First-principles data

Co2Pt2Cu3 [No. 12]
functional: GGA-PBEsol
magnetization M: 0.54 μB/atom

ZrCoAs [P4/nmm]
functional: PBEsol+DMFT
calculated Eg: 0.00 eV

TiCo [No. 123], in the unit cell of TiIr
functional: PBEsol+SOC
magnetization M: 0.00 μB/atom

CrV2NbN4 [No. 12]
functional: OFR2
remark: doubtful: it includes the strain energy of another functional's geometry
formation energy from the elements: -1.08 eV per atom

ZrNiGe [No. 62], uniaxial [100] strain of +1%
functional: PET-OMAD-S (machine-learned potential)
elastic strain energy: 0.801 meV per atom
stress along the uniaxial loading direction (positive for tension): 1.709 GPa

CuCrO2 [P63/mmc], spins parallel
functional: WC
magnetization M: 0.75 μB/atom

IrRu4Ag [No. 156], in the unit cell of IrCo4Ag
functional: PBEsol+SOC
DOS within ~0.2 eV of EF: 0.761 states/eV per atom

Pb2Bi2S5 [No. 156], P3m1 ordering, 36% unlike pairs
functional: r2SCAN+rVV10
remark: doubtful: it includes the strain energy of another functional's geometry
E − E(P-3m1 order, 29% unlike pairs): 23.67 meV per atom